DFT results

Q: What does DFT-r2SCAN give for ordered K0.75Na0.25H (Pm-3m)?
A: The modulus of rigidity (G) is 12.5 GPa and the tensile modulus is 30 GPa.

Q: What does DFT-r2SCAN give for MnTiN2 (Pna2_1)?
A: The ρ is 4.45 g/cm3, the energy relative to competing phases is 47 meV per atom and the energy of cohesion is 5.59 eV atom⁻¹.